First-principles data

Within r²SCAN, YCoWO6 [Pna2_1, #33] is found to have a formation energy of -2.52 eV per atom. Mg3Cd4Zn8SnSe16 [Pm] was studied in HSEsol, where its formation energy equals -0.85 eV per atom. Within r2SCAN+rVV10, GaSb3S6 [P2_1/m, #11] is found to have a formation energy of -0.39 eV per atom. Within r²SCAN, CaFe4B4 [P4_2/n, #86] is found to have a formation energy of -0.26 eV per atom. Within r2SCAN+rVV10, rock-salt GeS is found to have a formation energy of -0.18 eV per atom. Measurements on GeS (Pnma) find a formation enthalpy of -69 kJ/mol (298 K). W2MoN3 [P4/mmm] was studied in r²SCAN, where its formation energy equals -0.47 eV per atom. Within r²SCAN, S6O17 [P1, #1] is found to have a formation energy of -1.08 eV per atom. Within r²SCAN, Y2HfTa2Ge4 [P41] is found to have a formation energy of -0.78 eV per atom. MoIr2 [Immm] was studied in r²SCAN, where its formation energy equals -0.24 eV per atom. Within r2SCAN+D4, GeSb4Se4 [P-3m1, #164] is found to have a formation energy of -0.17 eV per atom. Within r²SCAN, CoNiSn3 [P-3m1, #164] is found to have a formation energy of -0.01 eV per atom. TiSn3O8 [P2, #3] was studied in r2SCAN+rVV10, where its formation energy equals -2.29 eV per atom. SrSO4 [I4_1/a, #88] was studied in r²SCAN, where its formation energy equals -2.39 eV per atom. As measured, SrSO4 (Pnma) has a formation enthalpy of -1453.1 kJ/mol (298 K). langbeinite-type Rb2Ni2(SO4)3 was studied in r2SCAN+U, where its formation energy equals -1.75 eV per atom. Hf2Si3Te [Cmcm, #63] was studied in r2SCAN+rVV10, where its formation energy equals -0.70 eV per atom. Within r²SCAN, Mg2Pd2Al [I4/mmm] is found to have a formation energy of -0.68 eV per atom. Cu9Pb2Sn8 [P-3m1, #164] was studied in r²SCAN, where its formation energy equals 0.04 eV per atom. Within r²SCAN, orthorhombic BaBi4Ti4O15 [Cmc2_1, #36] is found to have a formation energy of -2.51 eV per atom. Within r²SCAN, Ge6Si3P4S12 [P-43m, #215] is found to have a formation energy of -0.39 eV per atom. NbMnCo2Sb2 [I-42d] was studied in r²SCAN, where its formation energy equals -0.30 eV per atom. GaAlS3 [Cmc2_1, #36] was studied in r2SCAN+rVV10, where its formation energy equals -1.03 eV per atom. Within r²SCAN, Hf2ZrB6 [P6/mmm, #191] is found to have a formation energy of -1.07 eV per atom. Within r2SCAN+rVV10, CsLi11TaSb3S16 [P-1, #2] is found to have a formation energy of -1.07 eV per atom. Within r2SCAN+rVV10, Zn2Al3Sb3Te2 [Cmc2_1, #36] is found to have a formation energy of -0.34 eV per atom. CsZr22Si16Te4 [Cmmm, #65] was studied in r²SCAN, where its formation energy equals -0.93 eV per atom. Within r2SCAN+U, Li3Mg12FeO16 [Im-3m, #229] is found to have a formation energy of -2.72 eV per atom. Within r²SCAN, La2Tl [P-6m2] is found to have a formation energy of -0.42 eV per atom. KGdN2H2 [R-3m, #166] was studied in HSE, where its formation energy equals -0.66 eV per atom. BeZnSi2As4 [I-4, #82] was studied in r²SCAN, where its formation energy equals -0.28 eV per atom. Sr8SiTe5Br2 [I4/mmm, #139] was studied in r2SCAN+rVV10, where its formation energy equals -1.79 eV per atom. NaInTe2 [R-3m, #166] was studied in r2SCAN+rVV10, where its formation energy equals -0.70 eV per atom. Within r²SCAN, Ir2B [P21/m] is found to have a formation energy of -0.20 eV per atom.